Calculated properties

crystal; space group; system; method; result
Ba5Sr4In4; I4/m; (110) surface, ending in In over Sr and, on the other side, ending in Ba over Ba; r2SCAN; "average surface energy of the two slab faces 0.46 J/m^2; directionally averaged mean tensile surface stress f 0.6 N/m"
PrNi2In(101) surface; Pmma, no. 51; Pr termination above Ni and, on the other side, Ni termination above In; r2SCAN; "average surface energy of the two slab faces 1.25 J/m^2; directionally averaged mean tensile surface stress f 1.4 N/m"
Y2PtSi3(0001) surface; P6/mmm, no. 191; half a layer of Y termination above PtSi3; r2SCAN; "average surface energy of the two slab faces 1.84 J/m^2; directionally averaged mean tensile surface stress f -0.1 N/m"
Sr2Ag2Sn(110) surface; C2/c, no. 15; 2 Sr termination above Ag and, on the other side, Ag termination above Sr; r2SCAN; "average surface energy of the two slab faces 0.80 J/m^2; directionally averaged mean tensile surface stress f 0.5 N/m"
Pt5ZnAs; P4/mmm; (100) surface, ending in Pt2Zn over Pt3As and, on the other side, ending in Pt3As over Pt2Zn; r2SCAN; "average surface energy of the two slab faces 1.74 J/m^2; directionally averaged mean tensile surface stress f 2.1 N/m"
La2Mn2O3Se2(103) surface; I4/mmm, no. 139; MnO termination above Se and, on the other side, Se termination above O; r2SCAN; "average surface energy of the two slab faces 0.79 J/m^2; directionally averaged mean tensile surface stress f 2.0 N/m"
NbFeB(10-10) surface; P-62m, no. 189; Fe termination above NbFeB and, on the other side, B termination above Nb; r2SCAN; "average surface energy of the two slab faces 3.43 J/m^2; directionally averaged mean tensile surface stress f 2.7 N/m"
Ba2Mg12Sn7(10-10) surface; P-3, no. 147; Mg termination above MgSn and, on the other side, Mg termination above Sn and Ba; r2SCAN; "average surface energy of the two slab faces 0.61 J/m^2; directionally averaged mean tensile surface stress f 0.4 N/m"
PdPt2F9(11-2) surface; C2, no. 5; PtF termination above F and, on the other side, PtF2 termination above F; r2SCAN; "average surface energy of the two slab faces 0.24 J/m^2; energy of filled surface states above the top of the valence band 0.18 eV; directionally averaged mean tensile surface stress f -0.5 N/m"
Nb2Ru3Ge2; R3m; (01-15) surface, ending in Nb over Ru and Ge and, on the other side, ending in Ge over Ru and Nb; r2SCAN; "average surface energy of the two slab faces 2.25 J/m^2; directionally averaged mean tensile surface stress f 2.2 N/m"
La4B2CI5(20-1) surface; C2/m, no. 12; I (out of La2I) termination above LaI, I, La, C, C, La, I, I, LaI, La2I and I and, on the other side, I termination above 2 La (out of La2I) and I; r2SCAN+rVV10; "average surface energy of the two slab faces 0.32 J/m^2; directionally averaged mean tensile surface stress f -0.1 N/m"
BaC8(001) surface; Fddd, no. 70; 8 C termination above Ba and, on the other side, Ba termination above 8 C; r2SCAN; "average surface energy of the two slab faces 0.37 J/m^2; directionally averaged mean tensile surface stress f 1.3 N/m"